| crystal | space group | case | functional | remark | result |
|---|---|---|---|---|---|
| AgCrF$_{6}$ | P$\bar{1}$, no. 2 | temperature: 300 K | r2SCAN+U | - | frequency below which heat is carried (50%) 47 cm-1; frequency below which heat is carried (90%) 172 cm-1 |
| Ga$_{3}$VO$_{7}$ | R3m, no. 160 | - | r²SCAN | signs depend on the cell's orientation | second-harmonic coefficient (d33) 9.68 pm/V; second-harmonic coefficient (d22) -2.26 pm/V; second-harmonic coefficient (d31) -0.99 pm/V |